r²SCAN gives Ga substituting for Si in Cu2HgSiSe4 (Pmn21) (1 in 4) a substitution energy E_sub of -0.33 eV.
LDA gives W substituting for Ta (site 1 of 2) in Ta4SnC2As (P-6m2) (1 in 16) (remark: doubtful: it includes the strain energy of another functional's geometry) a substitution energy E_sub of 1.47 eV.
rev-vdW-DF2 gives Br_Se (site 1 of 4) in HfSeTe (P3m1) (1-in-16 replacement) (remark: doubtful: it includes the strain energy of another functional's geometry) a substitution energy E_sub of 0.01 eV.
LDA predicts that Cl substituting for Te in Cd2Zn2S3Te (R3m) (1 in 4) (remark: doubtful: it includes the strain energy of another functional's geometry) has a substitution energy E_sub of -1.17 eV.
HSE06 predicts that Au_Zn in Zn₂Pt₃La₂ (P2₁/m) (1-in-8 replacement) has a substitution energy E_sub of 0.23 eV.
TM predicts that Br_F (site 1 of 4) in Au₂MgF₈ (P2₁/c) (1-in-32 replacement) (remark: doubtful: it includes the strain energy of another functional's geometry) has a substitution energy E_sub of 2.03 eV.
SevenNet-0 (machine-learned potential) gives Nb_Te in PdTe₂O₅ (C2/c) (1-in-8 replacement) a substitution energy E_sub of -4.36 eV.
optPBE-vdW predicts that Mn_As (4-fold site) in Cd₂GeAs₄ (Pnma) (1-in-16 replacement) (remark: doubtful: it includes the strain energy of another functional's geometry) has a substitution energy E_sub of 2.08 eV.
MACE-MPA-0 (machine-learned potential) predicts that Ni substituting for Co in TaCo2Al (Fm-3m) (1 in 16) has a substitution energy E_sub of 0.13 eV.
GGA-PBEsol predicts that C_P (site 1 of 2) in La₄SbP₂Se (P2/m) (1-in-8 replacement) has a substitution energy E_sub of 4.05 eV.
PET-OMAD-S (machine-learned potential) gives Ga substituting for Bi in Y2BiO2 (I4/mmm) (1 in 5) a substitution energy E_sub of 1.23 eV.
PET-OMat-S (machine-learned potential) gives Cu_Ni in Al₄NiPtRu₂ (P4/mmm) (1-in-4 replacement) a substitution energy E_sub of 0.60 eV.